Computed values

the (100) orthorhombic CaY2O4 surface (space group Pnma, no. 62) (terminated by a half-occupied layer of Ca over O, O, Y, YO, O, O, YO, Y, O, O, 2 Ca and O, from the bulk band edges) was studied in HSE06, where its ionization energy equals 5.28 eV.

rhombohedral Sr2SeBr2 (space group R-3m, no. 166) was studied in r2SCAN+rVV10, where its layer electron affinity equals 3.11 eV, its layer thickness between outermost nuclei equals 6.79 Å, its layer strain when freed equals 0.0 %, its layer spacing in the crystal equals 9.81 Å and its shortest contact between layers equals 3.99 Å.

Li on Ca's site in Li4Ca(BO3)2 (space group Pnnm) was studied in r2SCAN with HSE06 band edges (remark: further charges may be stable), where its transition level above valence band (0/-1) equals 1.85 eV and its transition level below conduction band (0/-1) equals 4.83 eV.

A tin atom occupying an arsenic lattice site (Sn(As)) in monoclinic As2SeS2 (space group P21/c, no. 14) (site multiplicity 4, Wyckoff letter e, coordinates 0.29 0.67 0.98) was studied in r2SCAN+rVV10 with HSE06 band edges, where its zero phonon line (electron capture at charge 0) equals 1.04 eV, its relaxation energy (electron capture at charge 0) equals 0.25 eV, its mean phonon energy (electron capture at charge 0) equals 28 meV, its lower bound on the Huang Rhys factor (electron capture at charge 0) equals 8.9, its classical barrier to nonradiative capture (electron capture at charge 0) equals 0.65 eV and its emission peak if radiative (electron capture at charge 0) equals 0.80 eV.

A complex of phosphorus on a lattice site and an interstitial fluorine atom (P(Ge)–F(i)) in Ge-I was studied in HSE06 (remark: shallow levels aren't counted), where its only stable charge equals 0 e.

A nitrogen vacancy (V(N)) in monoclinic Ho2Si4CN6 (space group P21/c, no. 14) (site multiplicity 4, Wyckoff letter e, coordinates 0.26 0.53 0.78) was studied in HSE06 (remark: further charges may be stable; 4f levels left out), where its transition level above valence band (+3/+1) equals 1.03 eV, its transition level below conduction band (+3/+1) equals 3.39 eV, its transition level above valence band (+1/-1) equals 3.50 eV and its transition level below conduction band (+1/-1) equals 0.92 eV.

Se vacancy in wurtzite BeSe (space group P63mc) (in the growth that favours it most) was studied in r2SCAN with HSE06 band edges (remark: further charges may be stable), where its formation energy with Fermi level at valence band top (charge +2) equals -0.02 eV, its formation energy with Fermi level at valence band top (charge +1) equals 1.64 eV, its formation energy with Fermi level at valence band top (charge 0) equals 3.35 eV, its formation energy with Fermi level at valence band top (charge -1) equals 6.74 eV and its formation energy with Fermi level at valence band top (charge -2) equals 9.97 eV.

Within r²SCAN, the (100) cubic Ag3Sn surface (space group Fm-3m, no. 225) (terminated by a half-occupied layer of Ag over AgSn) is found to have a work function of 4.37 eV.